Sc₂Te (I4/mmm, tetragonal), (001) in-plane biaxial strain of +1.5% by PET-OMat-S (machine-learned potential) → minimum optical phonon frequency ω_min at the Γ point (imaginary modes negative) 81.99 cm^-1
CaClI (C2/m, monoclinic), under uniaxial strain of -3% in the [001] direction by HSE06+D3 → maximum first-shell bond length around calcium 2.755 Å, avg. transverse strain ε_T 0.673 %
ScRhPtSn (I4̄m2, tetragonal) by OFR2 → mean atomic volume 16.7 A^3/atom
rock-salt ScP (Fm-3m) by hybrid DFT (HSE06) (remark: without LO-TO splitting) → top zone-centre optical mode 304 cm^-1
ordered W₀.₅Mo₂.₅Pt (P4̄m2, tetragonal) by DFT (PBEsol) → bulk modulus B_0 295 GPa
IrCuZn₄ (P4/mmm, tetragonal) by BLYP → DOS near E_F (about ±0.2 eV) 0.333 states/eV per atom
K₂Li₂SSe (P4mm, tetragonal) by WC (remark: doubtful) → directionally averaged hole effective mass (harmonic mean) 1.022 m₀
MoP₂ (Cmc2₁, orthorhombic), under uniaxial strain of -1% in the [100] direction by DFT (r2SCAN) (remark: without LO-TO splitting) → top zone-centre optical mode 535 cm^-1
SrCa3Pt4Ga2 (C2) by MACE-MPA-0 (machine-learned potential) → bulk modulus B_0 71 GPa
wurtz-stannite Cu₂CdSiS₄, under uniaxial strain of +0.75% in the [010] direction by DFT (r2SCAN) → minimum optical phonon frequency ω_min at the Γ point (imaginary modes negative) 51.93 cm^-1, orientationally averaged electronic relative permittivity ε_r,∞ 6.719, zero-frequency electronic refractive index (directional average) 2.592
ScGa₂Al₂N₅ (R3m, rhombohedral), (0001) in-plane biaxial strain of +1% by PET-OMat-S (machine-learned potential) (remark: without LO-TO splitting) → top zone-centre optical mode 751 cm^-1
Sb₄Se₄TeS (P2/m, monoclinic), (001) in-plane biaxial strain of -0.5% by r2SCAN+D3(BJ) → E_strained − E_unstrained 0.403 meV/atom, average in-plane stress (tensile positive) -0.469 GPa
Ba₂CaAu (P4/mmm, tetragonal) by DFT (r2SCAN) → mean atomic volume 42.7 A^3/atom
Sc3AsS2 (P-3m1) by PET-OMat-S (machine-learned potential) → enthalpy of formation -1.71 eV per atom
ordered La₂Se₂.₅S₀.₅ (Pm, monoclinic) by DFT (PBEsol) → enthalpy of formation -2.00 eV per atom
Nb₄CSb₂P (P3̄m1, trigonal) by PET-OMat-S (machine-learned potential) → minimum optical phonon frequency ω_min at the Γ point (imaginary modes negative) 80.15 cm^-1